Simulation summary

Calculations on La3YPSbBi2 in Pm with optB88-vdW (remark: doubtful: it includes the strain energy of another functional's geometry) yield an E_mix (ref. La₄PSbBi₂ and Y₄PSbBi₂, both P2/m) of 4.334 meV atom⁻¹.